Simulation summary

With r²SCAN, we obtain for CuYSeS (No. 156) a Pugh's ductility index (B/G) of 2.27, a speed of longitudinal sound waves of 4.84 km s⁻¹, a shear-wave speed c_s of 2.55 km s⁻¹, an average sound velocity of 2.85 km s⁻¹, a Debye characteristic temperature of 304 K and a κ_min of 0.71 W m⁻¹ K⁻¹.

With r²SCAN, we obtain for Au4PdCa5 (No. 123) (remark: metallic, and in good metals electrons carry most of the heat) a Pugh's ductility index (B/G) of 2.40, a speed of longitudinal sound waves of 3.34 km s⁻¹, a shear-wave speed c_s of 1.73 km s⁻¹, an average sound velocity of 1.94 km s⁻¹, a Debye characteristic temperature of 202 K and a κ_min of 0.47 W m⁻¹ K⁻¹.

With r²SCAN, we obtain for ordered SrPt2Ga1.5Al0.5 (No. 115) (remark: metallic, and in good metals electrons carry most of the heat) a Pugh's ductility index (B/G) of 6.39, a speed of longitudinal sound waves of 3.37 km s⁻¹, a shear-wave speed c_s of 1.21 km s⁻¹, an average sound velocity of 1.38 km s⁻¹, a Debye characteristic temperature of 152 K and a κ_min of 0.44 W m⁻¹ K⁻¹.

Calculations on potassium hexafluoroplumbate(IV) (K2PbF6) (No. 164) with r²SCAN yield a Pugh's ductility index (B/G) of 2.03, a speed of longitudinal sound waves of 3.30 km s⁻¹, a shear-wave speed c_s of 1.80 km s⁻¹, an average sound velocity of 2.00 km s⁻¹, a Debye characteristic temperature of 237 K and a κ_min of 0.61 W m⁻¹ K⁻¹.

Calculations on InZn5Ca12 (No. 71) with r²SCAN (remark: metallic, and in good metals electrons carry most of the heat) yield a Pugh's ductility index (B/G) of 1.69, a speed of longitudinal sound waves of 4.14 km s⁻¹, a shear-wave speed c_s of 2.39 km s⁻¹, an average sound velocity of 2.65 km s⁻¹, a Debye characteristic temperature of 251 K and a κ_min of 0.50 W m⁻¹ K⁻¹.

Calculations on Cu2Y3B2N3 (No. 139) with r²SCAN (remark: metallic, and in good metals electrons carry most of the heat) yield a Pugh's ductility index (B/G) of 1.60, a speed of longitudinal sound waves of 7.16 km s⁻¹, a shear-wave speed c_s of 4.18 km s⁻¹, an average sound velocity of 4.64 km s⁻¹, a Debye characteristic temperature of 597 K and a κ_min of 1.6 W m⁻¹ K⁻¹.

Calculations on PtBaSb2 (No. 63) with r2SCAN+rVV10 (remark: metallic, and in good metals electrons carry most of the heat) yield a Pugh's ductility index (B/G) of 2.30, a speed of longitudinal sound waves of 3.59 km s⁻¹, a shear-wave speed c_s of 1.88 km s⁻¹, an average sound velocity of 2.11 km s⁻¹, a Debye characteristic temperature of 207 K and a κ_min of 0.45 W m⁻¹ K⁻¹.

With r²SCAN, we obtain for Sr3Pd7In2 (R-3m) (remark: metallic, and in good metals electrons carry most of the heat) a Pugh's ductility index (B/G) of 2.51, a speed of longitudinal sound waves of 4.03 km s⁻¹, a shear-wave speed c_s of 2.05 km s⁻¹, an average sound velocity of 2.30 km s⁻¹, a Debye characteristic temperature of 249 K and a κ_min of 0.60 W m⁻¹ K⁻¹.

Calculations on Cu5Sc6Si (No. 65) with r²SCAN (remark: metallic, and in good metals electrons carry most of the heat) yield a Pugh's ductility index (B/G) of 2.01, a speed of longitudinal sound waves of 5.65 km s⁻¹, a shear-wave speed c_s of 3.09 km s⁻¹, an average sound velocity of 3.45 km s⁻¹, a Debye characteristic temperature of 399 K and a κ_min of 0.99 W m⁻¹ K⁻¹.

Calculations on Al5Rh6Sc (No. 65) with r²SCAN (remark: metallic, and in good metals electrons carry most of the heat) yield a Pugh's ductility index (B/G) of 1.95, a speed of longitudinal sound waves of 6.50 km s⁻¹, a shear-wave speed c_s of 3.58 km s⁻¹, an average sound velocity of 3.99 km s⁻¹, a Debye characteristic temperature of 497 K and a κ_min of 1.3 W m⁻¹ K⁻¹.

With r²SCAN, we obtain for AgAsSe2 (No. 166) a Pugh's ductility index (B/G) of 2.72, a speed of longitudinal sound waves of 4.01 km s⁻¹, a shear-wave speed c_s of 2.00 km s⁻¹, an average sound velocity of 2.24 km s⁻¹, a Debye characteristic temperature of 240 K and a κ_min of 0.58 W m⁻¹ K⁻¹.

With r²SCAN, we obtain for Ni5Si3 (No. 65) (remark: metallic, and in good metals electrons carry most of the heat) a Pugh's ductility index (B/G) of 2.63, a speed of longitudinal sound waves of 6.74 km s⁻¹, a shear-wave speed c_s of 3.39 km s⁻¹, an average sound velocity of 3.80 km s⁻¹, a Debye characteristic temperature of 514 K and a κ_min of 1.6 W m⁻¹ K⁻¹.